Computed values

crystal, space group, case, method, remark, electron effective mass [m_0], experimental value
ferroelectric lithium niobate, -, shear strain of +2.25% between the [1-100] and [0001] directions, DFT-PBE, doubtful, 1.42, -
ordered GeS₀.₅Te₀.₅, #6, "+1.6% biaxial strain in (100), no Poisson relaxation", SCAN, -, 0.27, -
alpha-silicon nitride, -, "(10-10) biaxial strain, ε = +0.8%", GFN1-xTB (tight binding), -, 0.91, "Si3N4 (amorphous): electron mass 0.5 m_e (film, approximate value)"
In3GaSe4, P3m1, +2% biaxial strain in the (10-10) plane, PBE+D3(BJ), -, 0.08, -
Ba3SnHf2O9, P4/mmm, -, DFT (r2SCAN), -, 0.45, -
GaScYN₃, #8, -, DFT-PBEsol, -, 0.27, -
CdInGaSe4, I-4, -, DFT (r2SCAN), -, 0.15, -
Ga₉In₂YN₁₂, #1, "(010) biaxial strain, ε = -3%", DFT-PBE, -, 0.14, -